First-principles data

the gas-phase reaction BiH2(OMe) → BiH3 + HCHO by CCSD(T)//PBE0-D3(BJ) (remark: not checked against measurements) -> enthalpy of reaction at 298 K 76.5 kJ mol⁻¹
amorphous In-Zn oxide (In:Zn = 1:5), O atom (bonded to 4 Zn; 3.05 Å from the defect) at interstitial H (charge -1; as H on metal; nearest metals Zn at 1.6 Å, Zn at 1.7 Å, Zn at 2.7 Å, Zn at 2.8 Å and In at 2.8 Å) by LAK on r2SCAN geometries (remark: such values missed their lab check; a learned potential made the glass; usually not the lowest form at this charge) -> nuclear quadrupole coupling constant C_Q of ¹⁷O 2.20 MHz
the aqueous cleavage of the Si-C bond of SiF3-CH3 (a cluster model of a low-k organosilicate) by F⁻, no further explicit waters, etchant at 1 mol/L, associative path by DLPNO-CCSD(T)/CBS//B3LYP-D4 plus ωB97M-V/SMD solvation (remark: this method missed its lab check; the change with temperature is unreliable; rough, as its top isn't a saddle; B3LYP-D4 and ωB97M-V disagree, so the saddle may be misplaced; with so few waters the separated reactants lie too high, so the etchant seems too reactive) -> log10 of the per-bond transition state theory rate in s⁻¹ at 80 °C in 1 M etchant -21.6
HfO₂ in Pca2₁, orthorhombic, O monovacancy complexed with F at the O position (V(O)–F(O)), in the energetically most favorable arrangement on its migration route by PBEsol (remark: the pair may not be bound; a rival form or path lies close; not checked against measurements) -> minimum eigenvalue of the elastic dipole tensor P(q = +3), electron chemical potential at the VBM (positive for a defect that expands the host) -3.7 eV, median eigenvalue of P_ij for q = +3 and E_F = E_v (positive = lattice expansion) 4.4 eV, maximum eigenvalue of the elastic dipole tensor P_ij for q = +3 and E_F = E_VBM (positive = expansive) 6.9 eV
(Y, H) co-doped rutile TiO₂ (2 Ti-site Y and 2 interstitial H in 8 f.u.), lowest arrangement found, stress-free, space group Ima2, the ideal rutile cell's axes a ≤ b by PBEsol (remark: not checked against measurements; undoped rutile TiO2 comes out much too soft; includes local shifts around the defects) -> average polar displacement of Ti along a 0.030 Å, b component of the average Ti polar displacement 0.030 Å, average Ti polar off-centering along c 0.000 Å, ionic polarization calculated from formal charges 5.1 μC cm⁻²
MoN in Pnma, orthorhombic, Al diffusion via vacancies, Mo-site substitution plus Mo vacancy, b < c < a cell convention by PBEsol on r2SCAN geometries (remark: not checked against measurements; the perfect host can distort, which makes this less sure; a structure wasn't relaxed in its final electronic state; activation energies built on it missed their lab check) -> E_m along [010] 3.14 eV, upper limit of the migration energy within the (100) plane 3.55 eV, upper-bound activation energy for migration in three dimensions 3.74 eV, highest saddle-point energy for solute jumps, relative to the most stable solute–vacancy pair 1.70 eV
wurtzite OZn in P6₃mc, hexagonal, O monovacancy complexed with an O monovacancy (V(O)–V(O)), charge +1, spin 1/2, about C1 symmetry, nucleus: O with 4 Zn at 1.94 to 1.99 Å, 1.94 Å from the atom with the most spin, mean of 2 alike by DD-PBE0 on HSE06 geometries (remark: this charge is never the stable one) -> Fermi contact hyperfine coupling a_iso of ¹⁷O -19.0 MHz, A_dip(¹⁷O) (A∥ = A_iso + 2A_dip) -4.06 MHz, C_Q(¹⁷O) -0.90 MHz, spin density integrated over the atom's Voronoi cell 0.027 electrons
W2 supported on Si(100)-2×1 saturated with NH₂ and H (one of each per dimer, all NH₂ on the same side of the row), putative ground state, reactive adsorption included by rev-vdW-DF2 (remark: the same calculation in r2SCAN+rVV10 missed its lab check; an atom lies within the surface; may include a change of the surface itself; includes the cost of raising sunken adatoms to the surface; it reacts with the surface, and a lower structure may well be missing) -> energy per atom to break the cluster up completely into isolated adatoms on the surface 0.96 eV